| Formula | Symmetry | Case | Functional | Remark | Result |
|---|---|---|---|---|---|
| gaseous CuC15H28N3, the monomer of Cu2(C15H28N3)2 (C15H28N3 has SMILES CN(C)C(=NC1CCCCC1)[N-]C1CCCCC1) | - | from the crystal with space group P-1, 2 formula units per primitive cell | rev-vdW-DF2 | - | dipole moment 1.28 D |
| β-Ga2O3 | C2/m | vacancy of Ga, on the Ga site with 4 O neighbours at a mean 1.84 Å, net spin 1 μB at charge -2 and 0 μB at charge -3, in a metastable form at charge -3 | HSE06 hybrid DFT | one charge is never the lowest (negative U); an unsure charge correction; the host also self-traps holes; such barriers missed their lab check, and real ones can be far lower | activation barrier for capture of a hole at charge -3, Marcus model 0.22 eV |
| electron-impact fragmentation of BiBr<sub>3</sub> gas into the cation BiBr<sub>2</sub>⁺ and the atomic anion Br⁻ | - | - | ωB97M-V//ωB97X-D3(BJ) | not checked against measurements | E<sub>th</sub> (thermochemical, 0 K) 7.35 eV |
| hydrogenated amorphous silicon, with 10% H (modelled as H12Si108) | - | reaction Si-Si + H2O → Si-OH + H-Si of one molecule with one Si-Si bond, at one 2.35 Å bond picked as typical, with the attacked Si bonded to 4 Si, and the leaving Si to 4 Si at angles of 98°, 100° and 102° to the bond | PBE0-D3(BJ) on r²SCAN+rVV10 geometries | a learned potential made the glass | calculated zone-center band gap of the bare supercell before adding the molecule 2.23 eV; calculated Γ-point band gap of the supercell in the pre-reaction complex 2.13 eV; calculated zone-centre energy gap of the cell at the product geometry 2.28 eV |